When GaAlInP3 in P3m1 is calculated with DFT-PBE (remark: doubtful: it includes the strain energy of another functional's geometry), the heat of formation is -0.41 eV atom⁻¹. We ran MACE-MPA-0+D3(BJ) (machine-learned potential) on Ga2Al4P2Sb3As in P1, no. 1 and found that its heat of formation is -0.27 eV atom⁻¹.